First-principles data

| Crystal | Symmetry | Functional | Result |
|---|---|---|---|
| half-Heusler BiNiLu | - | HSE06 | computed lowest direct bandgap 0.925 eV |
| AuPtSr4 | P-1 | MACE-MPA-0 (machine-learned potential) | volume 41.5 Å3/atom |